DFT results

formula & case & functional & remark & P_min, lowest principal value of the elastic dipole tensor P_ij (P > 0 for expansion) [eV] & second-largest principal component of the elastic dipole tensor (positive if the defect expands the lattice) [eV] & largest eigenvalue of the defect force-dipole tensor (positive when the defect expands the lattice) [eV] \\
\hline
epsilon-cobalt monosilicide & Sn at the Si position & RPBE & not checked against measurements & 12.3 & 12.3 & 16.8 \\